Simulation summary

* RuF2Br2 (Cmmm): r2SCAN+rVV10 (remark: not the ground state) total magnetic moment per atom 0.40 μB/atom